fluorine substituting for oxygen in amorphous indium zinc oxide with In:Zn = 1:5, Fermi energy set to the CBM, with respect to ½F2 and ½O2
functional: DD-PBE0
remark: a learned potential made the glass; not checked against measurements; some of its traps are shallow in r2SCAN, and may ionise in a larger cell
standard deviation of the formation energy over sites, charge state -1: 0.55 eV

bare tungsten(110), (cyclopentadienyl)tris(dimethylamido)hafnium adsorbed on a full inhibitor layer of N,N-dimethylaniline (bound by PhNMe2 → C8H10N* + ½ H2; 2.0 per nm²), less one molecule per cell,, 1.48 nm² supercell, gas pressure 10 Pa
functional: transition-state theory on optB88-vdW//r2SCAN+rVV10
remark: not checked against measurements; with estimated vibrations
log₁₀ of the equilibrium fractional surface coverage of the undissociated molecule at 250 °C, reactions excluded: -2.2

surface-hydroxylated m-HfO2(-111) (2.3 OH_t and 2.3 OH_br per nm²), S atom (bonded to H and C, and to Hf of the surface; donating an H bond to O) of intact adsorbed MeSH, coverage = 0.76/nm2
functional: HSE06 ΔSCF on r2SCAN+rVV10 geometries
remark: not checked against measurements
core-level S 2p3/2 binding-energy shift (relative to S bonded to H and C in gaseous MeSH): -0.99 eV

dissociation C6H13NO4 ⇌ C6H12NO4⁻ + H⁺ in water, ligand, in any protonation state: bicinate
functional: r2SCAN-D4/SMD//B3LYP-D4 with no outer waters and a literature proton hydration energy
remark: the same calculation in ωB97M-V/SMD missed its lab check; the method's mean absolute error on like measurements is 3.4 log units
acidity constant pK_a at 25 °C: 11.8

fluorinated bixbyite In2O3(111), with 3.4 bridging F per nm², etch step *InF2 + HF(g) → *InF2-F + H (on 1 O) (HF splitting its H-F bond), 1.78 nm² cell
functional: r2SCAN+rVV10
energy of the highest occupied state of the initial slab, referenced to vacuum: -7.26 eV
vacuum-referenced lowest unoccupied eigenvalue of the slab prior to the step: -5.52 eV
outward supercell dipole with surface-bound products minus that of the starting surface: -0.20 e Å

the reaction Si2H6* + F* → SiH3SiH2* + HF* on Si-terminated tetragonal WSi2(112)
functional: optB88-vdW//rev-vdW-DF2
remark: not checked against measurements
reaction energy E_rxn, non-interacting separate adsorbates: 0.92 eV

gas-phase dissociative ionization e⁻ + SiBr(OMe)3 → SiBr(OMe)2⁺ + OCH3 + 2 e⁻
functional: PBE0-D3(BJ)//ωB97X-D3(BJ)
remark: not checked against measurements
thermochemical threshold at 0 K: 11.60 eV

gaseous hexafluoroacetylacetone (enol) (Hhfac), O atom (bonded to H and C; donating an H bond to O), single molecule in vacuum
functional: r2SCAN ΔSCF on r2SCAN+rVV10 geometries
oxygen 1s ionisation energy referred to the vacuum level and calibrated against one measured line: 540.43 eV
oxygen 1s core-electron binding energy shift (ΔCEBE) from O bonded to 2 H in gaseous H2O: 0.53 eV
initial-state contribution to the oxygen 1s chemical shift from oxygen with 2 bonded hydrogen neighbours in H2O vapour: 2.29 eV
final-state component ΔE_final of the O 1s shift from O bonded to 2 H in H2O gas: -1.76 eV